Calculated properties

Within DFT-HSE06, N on O's site in amorphous Ga-Zn oxide (Ga:Zn = 1:1) (mean over 4 sites with 1 Ga + 3 Zn around the defect's anion, Fermi level at the conduction band minimum, against ½N2 and ½O2) (remark: a learned potential made the glass; not checked against measurements, and a related check on crystals missed) is found to have a formation energy (charge -1) of 3.52 eV.

Within optB88-vdW//rev-vdW-DF2, NH2 adsorbed on CH3-precovered Ru(0001) with 6.9 CH3 per nm² (cell cross-section 1.02 nm^2) (remark: the same calculation in rev-vdW-DF2 missed its lab check on clean surfaces) is found to have a formation energy (against NH3(g) and H2(g)) of -0.28 eV and a change in adsorption energy from the clean surface (positive if weaker) of 0.45 eV.

CHOH adsorbed on Ir(111) precovered with 3.9 CO per nm² (1.03 nm² cell) was studied in r2SCAN+rVV10//rev-vdW-DF2 (remark: the same calculation in rev-vdW-DF2 missed its lab check on clean surfaces), where its formation energy (against CH4(g), H2O(g) and H2(g)) equals 1.19 eV and its change in adsorption energy from the clean surface (positive if weaker) equals 0.23 eV.

Within r2SCAN+rVV10, an interstitial O atom close to the interface of amorphous Al2O3 with single-layer MoS2 (5.5 Å into the amorphous Al2O3 from interface 1, bonded to 2 Al + 1 O at charge +1, bonded to 3 Al at charge -2, Fermi level at the VBM of monolayer MoS2, against O2 molecules) (remark: one site in one model; not converged with the cell's size; its depth differs with its charge; not checked against measurements) is found to have a formation energy (charge -2) of 1.55 eV.

C_i near the SiO2/4H-SiC(0001) and (000-1) interfaces (structure model 3) (0.6 Å into the amorphous SiO2 from interface 2, the C face, (000-1), of 4H-SiC against SiO2, bonded to 1 C + 1 O at charge +2, bonded to 1 C + 1 H + 1 O + 1 Si at charge -2, Fermi level at the VBM of 4H-SiC, against graphite) was studied in DFT-HSE06 (remark: one site in one model; includes a wider rearrangement of the stack; not checked against measurements), where its formation energy (charge +2) equals 0.57 eV, its formation energy (charge +1) equals 1.55 eV and its formation energy (charge 0) equals 1.87 eV.

O_i near the Al2O3/4H-SiC(0001) interface (4.6 Å into the amorphous Al2O3 from interface 2, the C face, (000-1), of 4H-SiC against Al2O3, bonded to 3 Al at charge -2, Fermi level at the VBM of 4H-SiC, against O2 molecules) was studied in DFT-HSE06 (remark: one site in one model; not checked against measurements), where its formation energy (charge -2) equals 0.18 eV.

SiCl adsorbed on the O-precovered (14.5 nm⁻²), Si-terminated (112) surface of tetragonal WSi2 (cell cross-section 1.24 nm^2) was studied in r2SCAN+rVV10//rev-vdW-DF2 (remark: the same calculation in rev-vdW-DF2 missed its lab check on clean surfaces; the surface itself rearranges; the layer rearranges into a higher form than its reference, and a lower one may exist; the layer has a lower arrangement that the search missed; may include a further rebuilding of the surface), where its formation energy (against SiH4(g), HCl(g) and H2(g)) equals -0.72 eV and its change in adsorption energy from the clean surface (positive if weaker) equals 0.44 eV.

NH2NH on Cp-precovered Mo(321) (2.4 Cp/nm²) (cell cross-section 1.67 nm^2) was studied in optB88-vdW//rev-vdW-DF2 (remark: the same calculation in rev-vdW-DF2 missed its lab check on clean surfaces; the layer has a lower arrangement that the search missed), where its formation energy (against NH3(g) and H2(g)) equals 0.20 eV.

Within DFT-r2SCAN, O_i point defect near the interface of a-HfO2 on a-In3GaZn2O8 (z = 5.4 Å into a-In3GaZn2O8 (z = 0 at interface 2), nearest bonded atoms 2 O at q = +2, 2 In and 1 Zn at q = -2, εF = ε_VBM of a-In3GaZn2O8, μ set by molecular O2) (remark: one site in one model; includes a wider rearrangement of the stack; the defect moves or rebonds away from this site; not converged with the cell's size; its depth differs with its charge; not checked against measurements) is found to have a formation energy (charge -1) of 1.33 eV and a formation energy (charge -2) of 1.73 eV.

Within HSE06 (relaxed in HSE06), interstitial O in amorphous In-Ga-Zn oxide (In:Ga:Zn = 3:1:1) (at a site where it rests at charge 0 as a peroxide ion, with O bonded to Zn at 1.99 Å, In at 2.18 Å, and O bonded to In at 2.15 Å, In at 2.24 Å, In at 2.64 Å, Fermi level at the conduction band minimum, against ½O2) (remark: a learned potential made the glass; not checked against measurements, and a related check on crystals missed; one site in one model; includes a lasting rearrangement of the glass) is found to have a formation energy (charge -2) of -0.40 eV.

V_O near the a-La2O3/a-HfO2 interface (a-La2O3 side, 1.5 Å from interface 2, local coordination 1 Hf + 2 La, Fermi level at the valence band maximum of a-La2O3, O2 molecule reference) was studied in DFT-r2SCAN (remark: one site in one model; a lower structure may be missing; not checked against measurements), where its formation energy (charge +2) equals 0.62 eV.

Within r2SCAN+rVV10//rev-vdW-DF2, atomic N adsorbed on Al/Co-terminated CoAl(110) precovered with 14.3 O per nm² (0.91 nm² cell) (remark: the same calculation in rev-vdW-DF2 missed its lab check on clean surfaces; the surface itself rearranges; the energy of spin polarization is rev-vdW-DF2's; the layer rearranges into a lower form than its reference; an adsorbed state may be short-lived; may include a further rebuilding of the surface; the layer is metastable; the slab's lower magnetic state isn't used) is found to have a formation energy (against NH3(g) and H2(g)) of 0.15 eV.

SiHI2 adsorbed on the CH3O-precovered Si-terminated TaSi2(10-12) surface (7.9 CH3O/nm²) (cell cross-section 1.53 nm^2) was studied in r2SCAN+rVV10//rev-vdW-DF2 (remark: the same calculation in rev-vdW-DF2 missed its lab check on clean surfaces; the surface itself rearranges; the layer rearranges into a lower form than its reference; the search may have missed a lower arrangement of the layer; may include a further rebuilding of the surface), where its formation energy (against HI(g), SiH4(g) and H2(g)) equals -1.57 eV.

V_Si near the interface of HfO2 over SiO2 on Si(001) (1.7 Å into the Si from interface 1, upper (001) face of Si against SiO2, site bonded to 4 Si, EF at the Si VBM, vs. Si) was studied in DFT-r2SCAN (remark: one site in one model; includes a wider rearrangement of the stack; not converged with the cell's size; not checked against measurements), where its formation energy (charge -2) equals 4.71 eV.

Pt(CH3)Cp adsorbed on Pt(111) was studied in optB88-vdW//rev-vdW-DF2 (remark: the same calculation in rev-vdW-DF2 missed its lab check; an adsorbate's ring lies on the surface, and has nearly left its metal), where its formation energy (against Pt(s), CH4(g) and H2(g)) equals 5.29 eV.

a missing O atom near the interface of noncrystalline SiO2 with the β-Ga2O3(-201) surface (3.7 Å into the β-Ga2O3 from interface 1, at a site bonded to 3 Ga, Fermi level at the VBM of β-Ga2O3, against O2 molecules) was studied in DFT-HSE06 (remark: one site in one model; not converged with the cell's size; not checked against measurements), where its formation energy (charge +1) equals 1.93 eV.

Al(CH3)3Cl adsorbed on the Al/Cu-terminated (101) surface of θ-CuAl2 was studied in RPBE//rev-vdW-DF2 (remark: the same calculation in rev-vdW-DF2 missed its lab check), where its formation energy (against Al(s), CH4(g), HCl(g) and H2(g)) equals 0.99 eV.

Within DFT-r2SCAN, amorphous indium gallium zinc oxide (In:Ga:Zn = 1:1:4 in atomic ratio) with interstitial chlorine (at a site where it rests at charge -1 as a chloride ion, with Cl bonded to Zn at 2.43 Å, In at 2.57 Å, Zn at 2.77 Å, Fermi level at the conduction band minimum, against ½Cl2) (remark: a learned potential made the glass; not checked against measurements; one site in one model; includes a lasting rearrangement of the glass) is found to have a formation energy (charge -1) of -1.51 eV.

V_O near the a-ZrO2/a-Al2O3 interface (0.6 Å into the amorphous ZrO2 from interface 1, site bonded to 3 Zr, EF at the VBM of amorphous ZrO2, vs. O2 molecules) was studied in HISS (remark: one site in one model; not converged with the cell's size; a lower structure may be missing; not checked against measurements), where its formation energy (charge +2) equals -3.14 eV.

Within HSE06+D3(BJ), Mo_Si near the amorphous SiO2/MoS2 monolayer heterointerface (3.1 Å into the amorphous SiO2 from interface 2, at a site bonded to 4 O, Fermi level at the VBM of monolayer MoS2, against bcc Mo and Si) (remark: one site in one model; a hybrid's energy for a metal is a doubtful reference; not checked against measurements) is found to have a formation energy (charge +1) of 3.88 eV.

Within DFT-r2SCAN, interstitial H near the interface of amorphous Al2O3 on bixbyite In2O3(001) (0.6 Å into the amorphous Al2O3 from interface 2, bonded to 1 O at charge +1, bonded to 2 Al at charge -1, Fermi level at the VBM of bixbyite In2O3, against H2 molecules) (remark: one site in one model; not checked against measurements) is found to have a formation energy (charge +1) of -2.66 eV and a formation energy (charge 0) of 2.25 eV.

near-interface V_O in a Hf0.5Zr0.5O2/SiO2/Si(001) heterostructure (1.7 Å into the amorphous Hf0.5Zr0.5O2 from interface 2, the first interface of SiO2 with Hf0.5Zr0.5O2, at a site bonded to 3 Hf, Fermi level at the VBM of Si, against O2 molecules) was studied in DFT-r2SCAN (remark: one site in one model; not checked against measurements), where its formation energy (charge +1) equals 5.65 eV and its formation energy (charge 0) equals 6.03 eV.

SiI adsorbed on Si-terminated NiSi2(111) precovered with 15.6 Si per nm² (1.15 nm² cell) was studied in r2SCAN+rVV10//rev-vdW-DF2 (remark: the same calculation in rev-vdW-DF2 missed its lab check on clean surfaces; the surface itself rearranges), where its formation energy (against SiH4(g), HI(g) and H2(g)) equals -0.41 eV and its change in adsorption energy from the clean surface (positive if weaker) equals 0.63 eV.

near-interface In_Hf in an a-HfO2/a-InGaZn4O7 stack (2.0 Å inside a-HfO2 from interface #2, 8 oxygen neighbours, Fermi level at the amorphous InGaZn4O7 VBM, relative to bulk tetragonal In and hcp Hf) was studied in DFT-HSE06 (remark: one site in one model; a hybrid's energy for a metal is a doubtful reference; not checked against measurements), where its formation energy (charge +1) equals 6.62 eV.

Rh(CH2CHCH2) adsorbed on Si-terminated MnP-type RhSi(011) (axes b < a < c) precovered with 6.3 Cl per nm² (cell cross-section 1.58 nm^2) was studied in r2SCAN+rVV10//rev-vdW-DF2 (remark: the same calculation in rev-vdW-DF2 missed its lab check on clean surfaces), where its formation energy (against Rh(s), CH4(g) and H2(g)) equals 2.47 eV and its change in adsorption energy from the clean surface (positive if weaker) equals 0.18 eV.

Within DFT-r2SCAN, Ga on Si's site near the interface of SiO2 on the polar faces of Al0.25Ga0.75N (1.8 Å into the amorphous SiO2 from interface 1, the metal face, (0001), of Al0.25Ga0.75N against SiO2, at a site bonded to 4 O, Fermi level at the VBM of Al0.25Ga0.75N, against α-Ga and Si) (remark: one site in one model; not checked against measurements) is found to have a formation energy (charge +1) of 5.08 eV, a formation energy (charge 0) of 5.05 eV and a formation energy (charge -1) of 5.56 eV.

AlCl3I adsorbed on Al/Cu-terminated η2-CuAl(001) (axes b < c < a) was studied in RPBE//rev-vdW-DF2 (remark: the same calculation in rev-vdW-DF2 missed its lab check; some starts fell apart, so it may be short-lived), where its formation energy (against Al(s), HCl(g), HI(g) and H2(g)) equals -5.27 eV.

Within HISS, O_i in a-In-Ga-O (In:Ga = 1:5) (at a site where it rests at charge 0 as a peroxide ion, with O bonded to Ga at 1.87 Å, Ga at 2.12 Å, and O bonded to Ga at 1.89 Å, Fermi level at the conduction band minimum, against ½O2) (remark: a learned potential made the glass; not checked against measurements, and a related check on crystals missed; a single hole may be bound too weakly; one site in one model; includes a lasting rearrangement of the glass) is found to have a formation energy (charge -1) of -0.48 eV.

Within r2SCAN+rVV10//rev-vdW-DF2, SiCH3 adsorbed on the Si/Ti termination of Ti5Si3(0001) (remark: the same calculation in rev-vdW-DF2 missed its lab check; run without spin, with rev-vdW-DF2's change with spin added; the program warned about an electronic state) is found to have a formation energy (against CH4(g), SiH4(g) and H2(g)) of -0.59 eV.

Within RPBE//rev-vdW-DF2, Mo(N(CH3)2)2 adsorbed on Mo/Si-terminated tetragonal MoSi2(110) (remark: the same calculation in rev-vdW-DF2 missed its lab check) is found to have a formation energy (against Mo(s), CH4(g), NH3(g) and H2(g)) of 4.82 eV.

Within HISS, V_O near the a-La2O3/a-SiO2 interface (with the Fermi level at the a-La2O3 VBM and O2 molecules as reference state, 0.3 Å into a-SiO2 from interface 1, bonds to 2 lanthanum and 1 silicon) (remark: one site in one model; not converged with the cell's size; not checked against measurements) is found to have a formation energy (charge +2) of 0.28 eV.

Ni(EtCp) adsorbed on Ni/Si-terminated NiSi(111) precovered with 1.3 (EtCp) per nm² (cell cross-section 1.54 nm^2) was studied in optB88-vdW//rev-vdW-DF2 (remark: the same calculation in rev-vdW-DF2 missed its lab check on clean surfaces), where its formation energy (against Ni(s), CH4(g) and H2(g)) equals 5.21 eV.